DFT results

monoclinic Cu2HgSnSe2S2 in C2, monoclinic, p-type carriers | r2SCAN+SOC (remark: The undoped crystal's own electrons and holes change the coefficient by 10 μV/K or more up to 10¹⁹ per cm³ at 300 K, up to 10²⁰ at 600 K and up to 10²⁰ at 900 K, and the second set's often at heavier doping and lower temperature too. Those values, of which some even have their sign reversed, hang on the gap, and on giving electrons and holes the same relaxation time. r2SCAN can close a real gap. HSE06 gives these bands a gap of 0.49 eV) | thermoelectric power at 300 K and a carrier density of 1e+18 cm⁻³: -35 μV K⁻¹ | thermoelectric power at 300 K and a carrier density of 1e+19 cm⁻³: 103 μV K⁻¹ | thermoelectric power at 300 K and a carrier density of 1e+20 cm⁻³: 187 μV K⁻¹ | thermoelectric power at 300 K and a carrier density of 1e+21 cm⁻³: 65 μV K⁻¹
monoclinic Sr3SeO6 in P2_1/c, monoclinic, electron transport | HSE06+SOC | thermoelectric power at 300 K and a carrier density of 1e+18 cm⁻³: -506 μV K⁻¹ | thermoelectric power at 300 K and a carrier density of 1e+19 cm⁻³: -310 μV K⁻¹ | thermoelectric power at 300 K and a carrier density of 1e+20 cm⁻³: -143 μV K⁻¹ | thermoelectric power at 300 K and a carrier density of 1e+21 cm⁻³: -55 μV K⁻¹